DFT results

Crystal; Case; Method; Remark; Transition level above valence band of Si (+2/+1) [eV]; Transition level above valence band of Si (-1/-2) [eV]
a Si vacancy near the interface of Si2N2O on Si(001); 3.5 Å into the Si from interface 1; r2SCAN; "one site in one model; one charge is only metastable; a nearby site is lower; a lower state of another sort isn't counted; a broken-symmetry spin state; the same calculation in HSE06 missed its lab check"; -0.33; 0.86